According to r2SCAN meta-GGA, v_O–Sr_Hf in m-HfO₂ has a ΔE relative to the closest pair (lowest found, q = 0, d = 4.87 Å) of 1.36 eV and a ΔE relative to the closest pair (lowest found, q = 0, d = 4.98 Å) of 1.31 eV.
At the r2SCAN meta-GGA level, N_O–Mg_Zr in monoclinic ZrO₂ (P2₁/c) shows a ΔE relative to the closest pair (lowest found, q = -3, d = 3.88 Å) of -0.34 eV, a ΔE relative to the closest pair (lowest found, q = -3, d = 4.05 Å) of -0.28 eV, a ΔE relative to the closest pair (lowest found, q = -3, d = 4.27 Å) of -0.34 eV, a ΔE relative to the closest pair (lowest found, q = -3, d = 4.4 Å) of -0.38 eV, a ΔE relative to the closest pair (lowest found, q = -3, d = 4.47 Å) of -0.32 eV and a ΔE relative to the closest pair (lowest found, q = -3, d = 4.52 Å) of -0.27 eV.
At the r2SCAN meta-GGA level, F on N's site next to a vacancy of Ga in wurtzite GaN (P63mc) shows a ΔE relative to the closest pair (lowest found, q = -1, d = 3.23 Å) of 1.68 eV, a ΔE relative to the closest pair (lowest found, q = -1, d = 3.73 Å) of 2.00 eV, a ΔE relative to the closest pair (lowest found, q = -1, d = 3.74 Å) of 2.02 eV and a ΔE relative to the closest pair (lowest found, q = -1, d = 4.54 Å) of 1.94 eV.